Computed values

| crystal | case | functional | Wiberg bond order of the Zn–N(ring) bond | Wiberg index of the zinc–water bond |
|---|---|---|---|---|
| [Zn(C₃H₄N₂)₃(H₂O)₃]²⁺ dissolved in water | octahedral, singlet, ligand bound by 3 ring N, protonated at ring N ×3; ligand, in any protonation state: imidazole | ωB97M-V/SMD//B3LYP-D4 with no outer waters | 0.15 | 0.08 |